Calculated properties

HSE run on monoclinic HfO2 (P21/c), Nb on Hf's site next to Si on Hf's site, charge 0, spin 1/2, about C1 symmetry, nucleus: Nb with 7 O at 2.01 to 2.27 Å, part of the defect and with the most spin (remark: transition-metal guests' couplings missed their lab check; much of the isotropic part may be the PAW potential's error; the PAW potential put a test molecule's isotropic part far off; the orbital term is left out, and may be large) finished: ⁹³Nb HFC principal value (smallest in magnitude) = -142 MHz, intermediate-magnitude principal value of the ⁹³Nb hyperfine tensor = -162 MHz, ⁹³Nb principal hyperfine coupling constant of largest magnitude = -467 MHz, core-polarisation contribution to A_iso(⁹³Nb) = -49.0 MHz